Simulation summary

At the HSE06 on r²SCAN geometries level, bulk ZnTe (F-43m) in which As substitutes for 6.25% of the Te (N_As = 1.1×10²¹ cm⁻³) (periodic array of neutral dopants, at the undoped r2SCAN+rVV10 lattice, no spin-orbit coupling) (remark: not checked against measurements) shows a M<sub>rms</sub>·V<sub>cell</sub> for dopant scattering of holes (q = 0.73 Å⁻¹, states 0.23 eV from E<sub>v</sub>) of 69 eV Å³.

At the transition-state theory on HSE06-D3(BJ)//r²SCAN+rVV10 level, the etch step (*Ge)3GeF + NH3(g) → (*Ge)3Ge(NH2) + HF(g) (NH3 replacing F) on Ge(111) with one F bonded to every outermost Ge atom (1.25 nm² cell) (remark: r2SCAN+rVV10 missed its lab check on barriers; the products lie above the transition state; the saddle may be that of another motion) shows a lg(r/s⁻¹) per free surface site at 250 °C, starting from the gas at a pressure of 1 Torr of 3.7, a lg(r/s⁻¹) per free surface site at 600 °C, starting from the gas at a pressure of 1 Torr of 3.0, a log10 of the first-order rate constant in s⁻¹ for barrier crossing from an intermediate at 25 °C of 5.5, a log10 of the first-order rate constant in s⁻¹ for barrier crossing from an intermediate at 250 °C of 8.7 and a log10 of the first-order rate constant in s⁻¹ for barrier crossing from an intermediate at 600 °C of 10.3.

At the HSE06 level, the point defect N<sub>O</sub> in HfO<sub>2</sub> [#29] (on the O site with 4 Hf neighbours at a mean 2.18 Å, net spin 0 μB at charge +7 and 1 μB at charge +6) (remark: it has rearranged away from the named sites; a lower electronic state was found; one charge is never the lowest (negative U); an unsure charge correction; the carrier changes its orbital on the way; one vibration describes it poorly; a lower structure may be missing; from an extrapolated curve; such barriers missed their lab check, and real ones can be far lower) shows a classical barrier for electron capture at charge state +7 (configuration-coordinate diagram) of 0.00 eV.

According to r2SCAN, bulk AlAs (F-43m) in which C substitutes for 6.25% of the Al (N_C = 1.4×10²¹ cm⁻³) (periodic array of neutral dopants, at the undoped r2SCAN lattice, no spin-orbit coupling) (remark: not checked against measurements) has a CB velocity ratio (doped/undoped, corrected for zone folding, at the E<sub>F</sub> expected for 1 e⁻ per dopant) of 0.94, a retained spectral weight (unfolded conduction band, at the level for 1 electron/dopant) of 64 %, a fraction of conduction-band weight on carbon at the level one electron per dopant would fill to of 17 % and a fraction of the conduction band on the replaced host atom prior to doping, at the filling level for one electron per dopant of 4.0 %.

According to PBEsol on rescaled r²SCAN geometries, an isolated 0.73 nm thick (100) slab of OsSi [#221] (5 atomic layers, both faces Si-terminated) (remark: a lower magnetic state may have been missed; functionals differ widely on its moments) has a DOS at E<sub>F</sub> of 0.748 states/(eV atom).

According to PBEsol on HSE06 geometries, Ga on Al's site next to La on Al's site in alpha-Al2O3 [R-3c] (charge +1, spin 1/2, about C1 symmetry, nucleus: La with 10 O at 2.14 to 3.04 Å, part of the defect, 4.16 Å from the atom with the most spin) (remark: the isotropic part lacks core polarization) has a ¹³⁹La Fermi contact hyperfine coupling of -13.4 MHz and an anisotropic HF constant b of ¹³⁹La (defined by A∥ = a + 2b) of 61.0 MHz.

According to r2SCAN, an O atom (bonded to 1 In, 1 Ga and 2 Zn; 4.00 Å from the defect) at an O vacancy (charge +2; the missing O was bonded to 2 In and 1 Ga; nearest metals Ga at 1.8 Å, In at 2.0 Å, In at 2.5 Å, In at 3.4 Å and Zn at 3.5 Å) in amorphous 3:1:1 indium-gallium-zinc oxide (remark: not checked against measurements; a learned potential made the glass; includes a lasting rearrangement of the glass; without the cell's charged background, about 0.2 eV higher per unit of positive charge; with the core hole its sign may differ) has an initial-state oxygen 1s core-electron binding energy minus its mean value in the film without defects of 0.59 eV and an initial-state O 1s core-level binding energy shift relative to the same atom in the defect-free structure of 0.39 eV.

According to r2SCAN, CoSi<sub>2</sub> [#225] (fluorite-type structure, in shear on (111) along [1-10], other stresses relaxed) (remark: past the first instability in r2SCAN) has a true stress in shear at 14% strain of 7.46 GPa, a true stress in shear at 17.5% strain of 9.03 GPa, a true stress in shear at 21% strain of 11.3 GPa, a true stress in shear at 24.5% strain of 13.7 GPa, a true stress in shear at 28% strain of 16.2 GPa and a true stress in shear at 31.5% strain of 19.0 GPa.